* cristobalite-like germanium diselenide [I-42d, no. 122], Sc-on-Ge substitution: r²SCAN+rVV10 Bader charge on Sc for defect charge state q = +1 1.77 e, Bader charge on Sc for defect charge state q = -1 1.75 e
* ScF3(100) at its sixfold site, top Sc atom (originally bonded to 6 F) carrying 3 NMe2 (the surface has 3 F fewer), 1.62 nm² cell: r²SCAN+rVV10 (remark: a state may be metastable) Bader charge of the Sc atom 2.08 e, overall QTAIM (Bader) charge of the ligands -1.72 e, outward displacement of the Sc atom 1.79 angstrom, minimum Sc-surface bond length 2.07 angstrom, CN of Sc to the surface (remaining bonds, excluding ligands) 1